First-principles data

| crystal | case | method | remark | result |
|---|---|---|---|---|
| amorphous phase of Ta₃N₅ | reaction Ta-N + H2O → Ta-OH + H-N of one molecule with one Ta-N bond, at one 1.93 Å bond picked for a low transition state and for a low product, with the attacked Ta bonded to 6 N, and the leaving N to 2 Ta at an angle of 145° to the bond, with the molecule beside it, before it reacts | r2SCAN+rVV10 | a learned potential made the glass; other bonds change too | Bader charge on the attacked Ta atom 2.61 e; Bader charge q(N) of the leaving atom -1.38 e; net atomic charge of the molecule's O from Bader analysis -1.33 e; AIM charge on the hydrogen atom being transferred 0.65 e |
| amorphous phase of Ta₂O₅ | reaction Ta-O + NH3 → Ta-NH2 + H-O of one molecule with one Ta-O bond, after reaction at a single typical 2.07 Å bond, target Ta originally 6-fold coordinated by O, leaving O 3-fold by Ta at 106° and 106° to the bond | r2SCAN+rVV10 | a learned potential made the glass; other bonds change too; the attacked bond doesn't fully break | Bader charge on the attacked Ta atom 2.92 e; Bader charge q(O) of the leaving atom -1.29 e; net atomic charge of the molecule's N from Bader analysis -1.45 e; AIM charge on the hydrogen atom being transferred 0.64 e |